monoclinic ZrO$_{2}$, titanium–oxygen complex (Ti$_{\mathrm{Zr}}$–O$_{\mathrm{i}}$), charge +1, spin 1/2, about C1 symmetry, nucleus: Zr with 8 O at 2.10 to 2.37 Å, 2.2 Å from the atom with the most spin by r²SCAN on HSE06 geometries (remark: the isotropic part lacks core polarization; in a test radical the isotropic part was over 25% off the all-electron value) -> axial ⁹¹Zr hyperfine coupling b (A∥ = a + 2b) -0.28 MHz
α-Al2O3 (space group R-3c), Mg on Al's site next to Zr on Al's site, charge -1, spin 1/2, about C1 symmetry, nucleus: Zr with 6 O at 1.97 to 2.21 Å, part of the defect and with the most spin by DFT-HSE06 (remark: hardly checked against measurements for such a metal; the orbital term is left out, and may be large; the isotropic part lacks core polarization) -> axial ⁹¹Zr hyperfine coupling b (A∥ = a + 2b) 27.1 MHz
HfZrO$_{4}$ (space group Pc), strontium–hydrogen complex (Sr$_{\mathrm{Hf}}$–H$_{\mathrm{i}}$), polar orthorhombic phase, Hf and Zr in alternate (001) planes, charge 0, spin 1/2, about C1 symmetry, nucleus: Zr with 7 O at 2.02 to 2.29 Å, 4.02 Å from the atom with the most spin by r²SCAN on HSE06 geometries (remark: this charge is never the stable one; the isotropic part lacks core polarization; in a test radical the isotropic part was over 25% off the all-electron value) -> axial ⁹¹Zr hyperfine coupling b (A∥ = a + 2b) -5.53 MHz
zircon-type ZrSiO$_{4}$, phosphorus atom occupying a silicon lattice site (P$_{\mathrm{Si}}$), charge 0, spin 1/2, about Cs symmetry, nucleus: Zr with 8 O at 2.19 to 2.33 Å, with the most spin by DFT-HSE06 (remark: hardly checked against measurements for such a metal; this charge is never the stable one; the orbital term is left out, and may be large; the isotropic part lacks core polarization) -> axial ⁹¹Zr hyperfine coupling b (A∥ = a + 2b) 27.3 MHz
wurtzite AlN, titanium–zirconium complex (Ti$_{\mathrm{Al}}$–Zr$_{\mathrm{Al}}$), charge 0, spin 1, about Cs symmetry, nucleus: Zr with 5 N at 2.03 to 2.70 Å, part of the defect, 2.81 Å from the atom with the most spin by DD-PBE0 on HSE06 geometries (remark: hardly checked against measurements for such a metal; the ground state is unsure; the orbital term is left out, and may be large; the isotropic part lacks core polarization) -> axial ⁹¹Zr hyperfine coupling b (A∥ = a + 2b) -4.87 MHz
o-HfO$_{2}$ (space group Pca2$_{1}$), titanium–zirconium complex (Ti$_{\mathrm{Hf}}$–Zr$_{\mathrm{Hf}}$), charge -1, spin 1/2, about C1 symmetry, nucleus: Zr with 7 O at 2.04 to 2.30 Å, part of the defect, 3.73 Å from the atom with the most spin by DFT-HSE06 (remark: hardly checked against measurements for such a metal; the electron may be partly the host's own; the isotropic part lacks core polarization) -> axial ⁹¹Zr hyperfine coupling b (A∥ = a + 2b) -0.19 MHz